Simulation summary

formula & case & functional & remark & energy of vacancy formation (uncorrected, O2 reservoir at 0 K) [eV] & number of electrons donated by the defect to the bottom electrode's own atoms (Bader analysis) & electron donation from the defect to the top electrode (TE) atoms by Bader partitioning \\
\hline
a shorted capacitor of polar (Pca21) ZrO2 (111) between Ru(0001) electrodes & 6 cation planes thick, hcp Ru strained to fit the film, abrupt single-domain model, polarization counted from cubic fluorite, polarized from bottom to top, with one O vacancy just above cation plane 1 from the bottom (by its place in the cubic fluorite), on a site that is threefold in the bulk, one per 46 Å², neutral cell & r2SCAN+rVV10 & not checked against measurements; the vacancy moved to another sort of site, and these values are for that one & 3.78 & 0.86 & 0.02 \\